Simulation summary

Q: What does r2SCAN give for LiCo<sub>2</sub>FeS<sub>4</sub> [I-4]?
A: The formation energy is -0.72 eV/atom.